Calculated properties

| Formula | System | Method | Height of its centre of mass above the sheet's mid-plane [Å] | in-plane radial distance r of the center of mass from the defect center [angstrom] | Angle between the line from the molecule's N to its O and the normal that points away from the sheet [degrees] | Bader charge of the molecule [e] | Shortest N(molecule)–H(sheet) distance [angstrom] | Closest approach of the molecule's N atoms to the sheet's N atoms [angstrom] |
|---|---|---|---|---|---|---|---|---|
| one NO molecule on monolayer h-BN (free-standing) with a bicyclic 10-atom pore, one H on each of its 8 edge atoms | the relaxed defect's two sides differ, and one is called the upper, in its physisorption well on the way out below | r2SCAN+rVV10 | -1.99 | 0.06 | 24 | -0.01 | 2.48 | 3.26 |